- Pt7Si [Fm-3m]: r²SCAN heat of formation -0.2 eV per atom